Calculated properties

[r²SCAN+rVV10] free-standing Hf0.5Zr0.5O2 slab (parent phase: monoclinic P21/c, orientation: (-111), cation layers: 3), alternating Hf/Zr layers, 4 substitution(s) of 2 F for one O per 44 Å² cell on each side (remark: not checked against measurements): interplanar spacing of cation planes 1 and 2, indexed from the surface with the higher vacuum energy level = 3.306 angstrom, interplanar spacing of cation planes 2 and 3, indexed from the surface with the higher vacuum energy level = 3.309 angstrom
[r²SCAN+rVV10] a free-standing (111) film of 3 cation layers cut from polar orthorhombic (Pca21) HfO2, polar axis c, with 4 × (O replaced by 2 F) on each face per 45 Å² cell (remark: not checked against measurements; it may have no barrier to the lower form; only metastable): separation of cation layers 1 and 2 (layer 1 at the face with positive polarization charge) = 3.181 angstrom, separation of cation layers 2 and 3 (layer 1 at the face with positive polarization charge) = 3.089 angstrom
[r²SCAN+rVV10] a free-standing (010) film of 6 cation layers cut from brookite (Pbca) TiO2, indexed on a 9.2 × 5.4 × 5.1 Å cell, with 2 H2O taken up on each face per 47 Å² cell (remark: not checked against measurements): cation interlayer distance d_1,2, counted from the surface and averaged over the two sides of the slab = 2.710 angstrom, cation interlayer distance d_2,3, counted from the surface and averaged over the two sides of the slab = 2.724 angstrom, cation interlayer distance d_3,4, counted from the surface and averaged over the two sides of the slab = 2.720 angstrom